clean (110)-oriented RuAl surface, surface Ru atom (bonded to 6 Al and 4 Ru, and to F of the adsorbate; level with the adsorbate-free surface's top heavy atom) beside reacted HF (split into F (on Al and Ru) and H (on Ru)), surface coverage 1.00 nm⁻² by r2SCAN+rVV10 (remark: other products may be lower) -> minimum bond distance r_min(Ru–Al) 2.50 Å, Ru-Al bond length (max) 2.72 Å, shortest Ru–Ru bond 2.85 Å, Ru-Ru bond length (max) 3.04 Å, r(Ru_surf–F_ads) 2.42 Å